First-principles data

OFR2 predicts that In₃Al₄P₄Sb₃ (space group R3m, #160) has a density of states within about 0.4 eV of the Fermi level of 0.123 states/eV per atom. HSE12 predicts that the LuNbO₄(001) surface (space group C2/m, #12) (t_film = 13.5 Å) has an electron affinity of 3.47 eV.